DFT results

With r2SCAN+rVV10, we obtain for the (111) facet of fcc Pr a surface energy σ of 0.97 J/m².